First-principles data

[DD-RSH-CAM] Mg3CdTe4 (space group P-43m), interstitial As, an ordered alloy (remark: the guest may have taken a host atom's site): nearest-neighbor As-Te distance (charge state +3) = 2.70 Å
[BEEF-vdW on rev-vdW-DF2 geometries] clean rutile SnO2 (110) surface, ordered monolayer of the phosphonic acid C11H26NO3P (R-PO(OH)2 → RPO3H* + H*, R = 11-aminoundecyl, H* on a surface anion), 4.66 molecules per square nanometre, with 2 in the computational cell (remark: this kind of calculation missed its lab check; sensitive to the slab's thickness; such changes were mostly too negative; not every molecule is bonded to the surface; a proton has passed between the heads, so the equation gives their average form): vacuum level shift ΔE_vac on coating, excluding band bending = -1.62 eV
[r²SCAN-D4//ωB97X-D3(BJ)] formation of neutral Cl and a weakly bound [CoCl(thf)]⁻ fragment cluster by DEA to CoCl2(thf) in the gas phase, thf: tetrahydrofuran (remark: not checked against measurements): thermodynamic threshold (T = 0 K) = 3.42 eV
[rev-vdW-DF2] clean Si(001)-2×1, band of the As-H stretch of AsH2 bonded to Si (the lower in wavenumber of 2 such; one mode per cell) at the reacting site after the step AsH3(g) → AsH2* + H* (at the two atoms of one dimer (bare Si and bare Sn)), 2.4 nm² cell (remark: the product may have lower forms): harm. freq. = 1973 cm⁻¹
[rev-vdW-DF2] NH3 adsorbed on Rh(211) with a precoverage of 2.8 CH2CHCH2 nm⁻², surface cell area 1.07 nm²: Bader net charge Q_ads = 0.17 e, change in work function due to adsorption = -0.31 eV, top harmonic vibrational frequency of the adsorbed species = 3450 cm⁻¹
[PBEsol] amorphous SiO2 with 4.1 OH/nm², band of the O-H stretch of hydrogen-bonded OH bonded to Si (the highest in wavenumber of 3 such; one mode per cell) at the reacting site after the step O-H* + SiMe3(NEt2) → O-SiMe2(NEt2)* + CH4, cell area 1.5 nm² (remark: not checked against measurements; one small patch, and a learned potential made the glass; the product may have lower forms; rough, from few k-points): sum of the two in-plane components of the infrared intensity per cell = 1200 km/mol
[HSE06 (partly with r²SCAN force constants) + T-matrix and Boltzmann transport] β-silicon nitride, Pb atom occupying a Si lattice site, charge q = 0, n_def = 1×10²⁰ cm⁻³ (remark: the same calculation in r2SCAN missed its lab check; this method makes the pure crystal's conductivity far too high): average rate of phonon scattering by defects at 2 THz from bond-stiffness changes alone = 0.80 ns⁻¹, average rate of phonon scattering by defects at 3 THz from bond-stiffness changes alone = 12 ns⁻¹, average rate of phonon scattering by defects at 4 THz from bond-stiffness changes alone = 23 ns⁻¹, average rate of phonon scattering by defects at 6 THz from bond-stiffness changes alone = 170 ns⁻¹, average rate of phonon scattering by defects at 8 THz from bond-stiffness changes alone = 170 ns⁻¹, average rate of phonon scattering by defects at 12 THz from bond-stiffness changes alone = 110 ns⁻¹
[r²SCAN on HSE06 geometries] monoclinic HfO2 (space group P21/c), N on O's site next to Nb on Hf's site, charge -1, spin 1/2, on the O site with 4 Hf at a mean 2.20 Å, about C1 symmetry, nucleus: O with 2 Hf at 2.03 to 2.12 Å and 1 Nb at 2.10 Å, 2.1 Å from the atom with the most spin: integrated spin magnetization in the atom's Voronoi volume = 0.030 electrons
[r2SCAN] titanium trialuminide (space group I4/mmm, #139), defect pair of O in an interstitial position and an Al monovacancy, vacancy on the 2b Al site, in a hole beside the vacant site, D022 structure: relaxation volume in a 256-site supercell = 3.0 Å^3, nearest defect atom–Al distance = 1.94 Å, O–vacancy-centre distance = 2.01 Å, QTAIM charge of the O defect atom = -1.68 e
[LC-ωPBE-D3(BJ)/SMD//B3LYP-D4 with no outer waters] aqueous conversion of [Mn(SO4)(H2O)5]⁺ (octahedral, quintet, ligand bound by 1 sulfuryl O) to [Mn(HSO4)(OH)(H2O)4]⁺ (octahedral, quintet, ligand bound by 1 sulfuryl O, protonated at sulfuryl O), balanced by liquid water; ligand, in any protonation state: sulfate (remark: not checked against measurements): standard Gibbs free energy change at 25 °C = 0.9 kJ mol⁻¹
[LAK on r²SCAN geometries] a-InGaO (In:Ga = 3:1), O atom (bonded to 4 In; 3.39 Å from the defect) at an O vacancy holding two H (charge +2; as one H on metal and a hydroxyl; the missing O was bonded to 3 In and 1 Ga; nearest metals In at 2.1 Å, Ga at 2.2 Å, In at 2.2 Å, In at 2.5 Å and In at 3.4 Å) (remark: such values missed their lab check; a learned potential made the glass): C_Q(¹⁷O) = -2.14 MHz
[rev-vdW-DF2] the reaction AlH2(Cp)* → AlH(Cp)* + H* on Al/Cu-terminated θ-CuAl2(101) (remark: an earlier saddle may be higher): d(Al–H) at the transition state for the bond being cleaved = 2.50 Å, modulus of the imaginary harmonic frequency of the transition structure on a rigid slab = 27 cm⁻¹, q_Bader(ads) at the TS = -0.77 e, ΔZPE‡ (forward) = 0.03 eV